First-principles data

At the PET-OMAD-S+D3(BJ) (machine-learned potential) level, In2GeS in I-42d shows a shear modulus (Hill average) of 18.81 GPa, a Young's modulus (Hill average) of 50.41 GPa, an elastic constant C11 of 65.88 GPa, an elastic constant C12 of 46.52 GPa, an elastic constant C13 of 44.36 GPa and an elastic constant C33 of 71.15 GPa.

According to HSE06, InGa5N6 in P3m1 has a computed smallest direct gap of 1.990 eV.

At the PBEsol level, MgPt4ZnSb in P4/mmm shows a bulk modulus of 168 GPa.

According to HSE06, barium yttrium oxide in Fd-3m has an energy of formation of -3.42 eV/atom.